Simulation summary

single P dopant replacing a host atom 3.8 Å under the Ir(100) surface | rev-vdW-DF2 (remark: this method missed its lab check on pure metals; the real surface reconstructs, unlike this one) | E_subst for P replacing Ir, with μ(P) = E(PH3, gas) − (3/2)E(H2, gas) and μ(Ir) = E(solid Ir) per atom 1.13 eV
electron-impact dissociative attachment of RuOCl2 gas forming RuCl2 and O⁻ | ωB97M-V//ωB97X-D3(BJ) (remark: not checked against measurements; unsure, as CCSD(T) disagrees; a ground state's spin is unsure) | Eth (thermochemical, 0 K) 2.57 eV
bare Mo(110), reaction [CHO2]* + MoCl5 → Cl* + [CHO2]MoCl4* at a full inhibitor layer of HCOOH (bound by HCOOH → CHO2* + ½ H2; 7.2 per nm²), 1.54 nm² cell, gas at 10 Pa | transition-state theory on rev-vdW-DF2//r2SCAN+rVV10 (remark: not checked against measurements; each molecule is taken to wait as the bound ion; from a constrained structure, not a true saddle; the adsorbed precursor is ionized, so this holds only at about one per cell; the constraint may raise the top; the product can fall back, so it assumes a further step that takes 1 s; with estimated vibrations) | log10 of the site-normalised net rate (s⁻¹) at 250 °C, parallel reactions not considered -8.5 | log10 of the site-normalised net rate (s⁻¹) at 400 °C, parallel reactions not considered -9.8 | log10 of the site-normalised net rate (s⁻¹) at 550 °C, parallel reactions not considered -10.5
gas-phase reaction AlH3(NMe3) + NH3 → AlH2(NH2)(NMe3) + H2 | PBE0-D3(BJ) (remark: not checked against measurements; the barrier from the reactants' complex may be much higher) | single-step enthalpy barrier at 298 K from separated reactants 59.5 kJ mol⁻¹ | entropy change from separated reactants to the transition state of one step (298 K, 1 bar) -143 J/(mol K)
the gas-phase reaction W(OtBu)6 → W(OH)(OtBu)5 + Me2C=CH2 | ωB97M(2)//PBE0-D3(BJ) (remark: not checked against measurements) | reaction enthalpy at 298 K 61.0 kJ mol⁻¹
AuAl2 (purple plague) (Fm-3m, No. 225), fluorite-type structure, in tension along [111], other stresses relaxed | RPBE | tensile stress (true) at 1% extension 1.14 GPa | tensile stress (true) at 2.5% extension 2.78 GPa | tensile stress (true) at 5% extension 5.39 GPa | tensile stress (true) at 7.5% extension 7.82 GPa | tensile stress (true) at 10% extension 9.88 GPa | tensile stress (true) at 12.5% extension 11.5 GPa
interstitial Cl in amorphous In-Ga-O with an In/Ga atomic ratio of 1/1, at a site where it rests at charge -1 as a chloride ion, with Cl bonded to Ga at 2.52 Å, In at 2.70 Å, In at 2.80 Å, Fermi level at the conduction band minimum, against ½Cl2 | HSE06 (relaxed in HSE06) (remark: a learned potential made the glass; not checked against measurements; one site in one model) | formation energy in charge state -1 0.51 eV
free pair of neutral beryllium and germanium atoms, lowest electronic state found, positive if the Ge end is positive | scalar-relativistic r2SCAN | net electric dipole at a pair distance of 1.4 Å -1.23 D | net electric dipole at a pair distance of 1.5 Å -1.53 D | net electric dipole at a pair distance of 1.6 Å -1.67 D | net electric dipole at a pair distance of 1.8 Å -1.82 D | net electric dipole at a pair distance of 2 Å -1.52 D
gas-phase reaction Zr(MeCp)2Me(OMe) + H2O → Zr(MeCp)Me(OH)(OMe) + MeCpH | transition-state theory on r2SCAN-D4//PBE0-D3(BJ) (remark: not checked against measurements; the barrier from the reactants' complex may be much higher) | log10 of the rate per molecule in s⁻¹ at a co-reactant partial pressure of 100 Pa and 200 °C -4.9 | log10 of the rate per molecule in s⁻¹ at a co-reactant partial pressure of 100 Pa and 300 °C -3.7 | log10 of the rate per molecule in s⁻¹ at a co-reactant partial pressure of 100 Pa and 400 °C -2.8
gaseous Ge(OH)(dmap), name: (1-dimethylamino-2-propoxo)(hydroxo)germanium | ωB97M-V//ωB97X-D3(BJ) (remark: not checked against measurements; the ion is at best metastable) | VDE (rearranged anion) 0.69 eV
intermediate in the aqueous cleavage of the Si-H bond of Si(GeH3)(SiH3)(OH)-H (a cluster model of SiGe) by HF, 3 further explicit waters, etchant at 1 mol/L, associative path; at this point: adduct | ωB97M-V/SMD//B3LYP-D4 | Wiberg index of the scissile Si–H bond to the leaving group 0.87 | central Si atomic charge (IAO) 0.97 e | intrinsic atomic orbital (IAO) charge of the departing hydrogen -0.19 e | WBI of the newly formed Si–F bond 0.38
GaAs (gallium arsenide) (F-43m, No. 216), periodically ordered alloy containing 1 Ge_Ga per 8 Ga lattice sites, neutral Ga7GeAs8 cell of symmetry F-43m, in tension along [111], other stresses relaxed | r²SCAN | separation of the gallium–arsenic neighbours most extended by the load at 12.5% applied tensile strain 2.746 Å | separation of the gallium–arsenic neighbours most extended by the load at 15% applied tensile strain 2.840 Å | separation of the gallium–arsenic neighbours most extended by the load at 16.7% applied tensile strain 2.932 Å | separation of the gallium–arsenic neighbours most extended by the load at 17.5% applied tensile strain 2.975 Å | separation of the gallium–arsenic neighbours most extended by the load at 18.8% applied tensile strain 3.040 Å | separation of the gallium–arsenic neighbours most extended by the load at 20% applied tensile strain 3.152 Å